Simulation summary

Compound, Space group, System, Method, Remark, Result, expt.
CdHgSTe, P3m1, -, GGA-PBE, doubtful: it includes the strain energy of another functional's geometry, heat of formation -0.30 eV/atom, -
TaNbO₅, Pmm2, "zirconium-on-tantalum substitution (Zr_Ta) (7-fold site), site fraction 1/4", GGA-PBE, doubtful, net spin magnetic moment per cell 0.064 μB; maximum site-projected spin moment 0.007 μB, -
zinc-blende SiC(110), -, H-terminated 9.2 Å slab, GGA-PBE, -, theoretical smallest valence-to-conduction band gap at the same k-point 2.034 eV, "bulk SiC (cubic, F-43m): smallest direct gap 6.0 eV (300 K)"
Sr₂TiSnO₆(100), I4/m, t_film = 11.2 Å, r²SCAN, -, surface energy per unit area 1.27 J m⁻², -
CsCNO(001), Pnma, t_film = 11.2 Å, GGA-PBEsol, -, theoretical Eg 4.46 eV, -
In6SbAs2P3, P31m, -, HSE, -, theoretical widest band gap in the vicinity of the Fermi level 0.698 eV; theoretical energy gap between occupied and unoccupied states 0.698 eV, -
Ga₂TeSe, Cm, -, PBE+D3(BJ), -, unit-cell parameter a 16.87 angstrom; length of lattice vector b 3.952 angstrom; cell parameter along the c axis 10.13 angstrom, -
CoAgAl₂(110), P4/mmm, t_film = 8.1 Å, vdW-DF-C09, -, density of states within about 0.2 eV of the Fermi energy 0.483 states/eV per atom; maximum site-projected spin moment 0.001 μB, -
TiMoCu₂, Pmn2₁, -, GGA-PBEsol, -, density of states within about 0.2 eV of the Fermi energy 1.127 states/eV per atom, -
ThCo2, P6/mmm, -, GGA-PBEsol, -, cell volume per atom 17.1 Å^3/atom, -
InGaAl2O6, R3, "Cd substituting for Al (site 1 of 2), 1 in 8", GGA-PBE, -, unit-cell parameter a 5.114 angstrom; cell parameter along the c axis 13.76 angstrom; mean distance between the dopant and its 6 nearest neighbours 2.218 angstrom; ΔV_atom/V_atom 2.642 %, -
O3-LiCoO₂, -, "lead-on-cobalt substitution (Pb_Co), +2% biaxial strain in the (0001) plane, 1/13 doping", GGA-PBE, -, substitution energy E_sub 3.07 eV, -
CaSeO4, I41/a, "N substituting for O, 1 in 16", r²SCAN+D3(BJ), -, theoretical widest band gap in the vicinity of the Fermi level 1.885 eV; theoretical energy gap between occupied and unoccupied states 1.783 eV, -
Ge₃Sn₃N₈, P6̄, -, PW91, doubtful, directional harmonic mean hole mass ⟨1/mh*⟩⁻¹ 2.376 m_0, -
Ta₂Se₅, Pmmn, "2D form, 2 layers thick", PBE+D3(BJ), -, IP 6.06 eV, -
Ba2ZrTiO6, Fm-3m, "neutral Zr vacancy, 40-atom cell, from the pure elements", GGA-PBEsol, -, formation enthalpy 15.50 eV, -